Simulation summary

DD-r2SCANH with spin-orbit coupling run on SrTa2O3(BO3)2 [R32] finished: lowest direct band-to-band transition energy minus band gap in DD-r2SCANH = 0.04 eV
DD-r2SCANH with spin-orbit coupling run on double perovskite YBa2SbO6 finished: lowest direct band-to-band transition energy minus band gap in DD-r2SCANH = 0.00 eV
DD-r2SCANH run on ScHS [No. 194] finished: lowest direct band-to-band transition energy minus band gap in DD-r2SCANH = 0.00 eV
DD-r2SCANH with spin-orbit coupling run on AlCuBa2S4 [No. 82] finished: lowest direct band-to-band transition energy minus band gap in DD-r2SCANH = 0.00 eV
DD-r2SCANH with spin-orbit coupling run on anti-Ruddlesden–Popper Ca4As2O finished: lowest direct band-to-band transition energy minus band gap in DD-r2SCANH = 0.26 eV
DD-r2SCANH with spin-orbit coupling run on Nb7ScO12 [No. 146] finished: lowest direct band-to-band transition energy minus band gap in DD-r2SCANH = 0.17 eV
DD-r2SCANH with spin-orbit coupling run on WNaF7 [No. 146] finished: lowest direct band-to-band transition energy minus band gap in DD-r2SCANH = 0.05 eV
DD-r2SCANH with spin-orbit coupling run on VTl3Se4 [No. 217] finished: lowest direct band-to-band transition energy minus band gap in DD-r2SCANH = 0.00 eV